Calculated properties

Q: What does r2SCAN+rVV10 give for the removal of one surface atom as SiF4(g) on (2×1)-reconstructed Si(100) with one Cl on every dimer atom after Cl→F exchange of 5.1 per nm² (1.18 nm^2 surface supercell) (remark: not checked against measurements; an upper bound)?
A: The E_rem, lowest value among the sites found, any ligands sourced from the surface is 4.29 eV.